Computed values

Crystal & Symmetry & Theory & Colour CIELAB (L*) & Colour CIELAB (a*) & Colour CIELAB (b*) & Colour CIELAB (C*) \\
\hline
Nb3Au & No. 123 & r²SCAN & 81 & -2 & 2 & 3 \\
Mn2PtZn & No. 216 & r²SCAN & 73 & -3 & 4 & 5 \\
La4PtAg3 & No. 123 & r²SCAN & 76 & -9 & 6 & 11 \\
Pd8InSi2 & No. 12 & r²SCAN & 80 & 1 & 7 & 8 \\
Cu2Ag5Au5 & No. 12 & r²SCAN & 89 & 4 & 21 & 22 \\
Mg4InSn5 & No. 123 & r²SCAN & 92 & -2 & 0.00 & 2 \\
Zr2PtGe2 & No. 127 & r²SCAN & 74 & 0.00 & 2 & 2 \\
Zr3Ir2PtZn3 & P-62m & r²SCAN & 77 & -6 & 1 & 6 \\
TbRuB2 & No. 62 & r²SCAN & 76 & 0.00 & 8 & 8 \\
Ba3In3Ga8 & No. 71 & r²SCAN & 82 & 2 & -2 & 3 \\
SrLaAgZn & No. 99 & r²SCAN & 81 & 0.00 & 10 & 10 \\
Ba2InBiSb & No. 11 & r²SCAN+rVV10 & 69 & -1 & -4 & 4 \\